Sr2Au3Bi (#69), neutral V_Au (site 2 of 2), 36 atoms/cell by BEEF-vdW -> electronic density of states near the Fermi level (within about 0.4 eV) 0.295 states/eV per atom
BaHfS3 (Pnma), (001) surface, 13.8 Å film by hybrid DFT (HSE06) -> ionization potential 6.38 eV
CsScS2 (11-20) surface (#194), 5.7 Å thick film by HISS -> conduction band minimum below the vacuum level 1.59 eV
Fe5Sn (10-10) surface (#164), 14.2 Å thick film by SOGGA -> workfunction 4.07 eV
Ba2SrCaSe4 (#10), S_Se (next to 3 Ba, 2 Ca and 1 Sr), 1/24 substitution by hybrid DFT (HSE06) -> calculated largest energy gap near the Fermi level 2.804 eV, calculated ε(lowest unoccupied) − ε(highest occupied) 2.804 eV
TiMo (#59), neutral V_Mo (8-fold site), supercell of 32 atoms, under titanium-rich conditions by DFT (PBEsol) -> formation enthalpy 2.46 eV
Ag2HfCl6 (#162), ultrathin sheet, N = 4 layers by r2SCAN+rVV10 -> conduction band minimum below the vacuum level 4.11 eV
CoPt2Ni3 (010) surface (#8), 3.9 Å thick film by hybrid DFT (HSE06) -> workfunction 4.56 eV